Nb$_2$WSe$_4$S$_2$ in Cm
functional: r²SCAN+D3(BJ)
formation enthalpy: -0.89 eV atom⁻¹

Cd$_4$HgS$_4$Te in Cm
functional: r²SCAN+rVV10
remark: doubtful: it includes the strain energy of another functional's geometry
formation enthalpy: -0.66 eV atom⁻¹

CaFe$_2$C$_2$ in Fddd
functional: DFT-r2SCAN
remark: doubtful: it includes the strain energy of another functional's geometry
formation enthalpy: -0.06 eV atom⁻¹

YHfP$_2$ in R$\bar{3}$m
functional: DFT-HSE06
remark: doubtful: it includes the strain energy of another functional's geometry
formation enthalpy: -1.64 eV atom⁻¹

Ba$_2$In in Pnma
functional: DFT-r2SCAN
formation enthalpy: -0.43 eV atom⁻¹

AgInSn in R3m
functional: BEEF-vdW
remark: doubtful: it includes the strain energy of another functional's geometry
formation enthalpy: 0.10 eV atom⁻¹

PtAu$_3$ in R$\bar{3}$m
functional: DFT-HSE06
remark: doubtful: it includes the strain energy of another functional's geometry
formation enthalpy: 0.00 eV atom⁻¹

Sr$_2$Ca$_3$IrPd in P$\bar{1}$
functional: DFT-HSE06
remark: doubtful: it includes the strain energy of another functional's geometry
formation enthalpy: -0.35 eV atom⁻¹

zinc telluride in Pmmn
functional: MACE-MPA-0+D3(BJ) (machine-learned potential)
formation enthalpy: -0.28 eV atom⁻¹
observed: ZnTe (F-43m): formation enthalpy = -28.1 kcal/mol, or -0.609 eV/atom (298 K)

V2RhC in P63/mmc
functional: DFT (LDA)
remark: doubtful: it includes the strain energy of another functional's geometry
formation enthalpy: -0.55 eV atom⁻¹

ZrMo$_3$Hf$_2$Ta$_2$C$_4$N$_4$ in C2/m
functional: DFT-PBEsol
formation enthalpy: -0.83 eV atom⁻¹

Fe$_3$Al$_5$ in P4/mmm
functional: DFT-PBEsol
formation enthalpy: -0.37 eV atom⁻¹